Computed values

Task: estimate the r2SCAN result for Pd4SnSe8 (F-43m).
Answer: plasma frequency 2.70 eV, rms Fermi velocity ⟨v_F²⟩^(1/2) 2.97 ×10⁵ m/s and bulk resistivity × electron mean free path 21.4 ×10⁻¹⁶ Ω m²

Task: estimate the r2SCAN result for Tm5Ru2 (C2/c) (remark: metallic, and in good metals electrons carry most of the heat).
Answer: B/G 2.32, longitudinal sound velocity v_L 3.28 km/s, S-wave velocity V_S 1.72 km/s, average sound speed v_avg 1.92 km/s, Debye temperature 197 K and glass limit of κ_lat 0.45 W m⁻¹ K⁻¹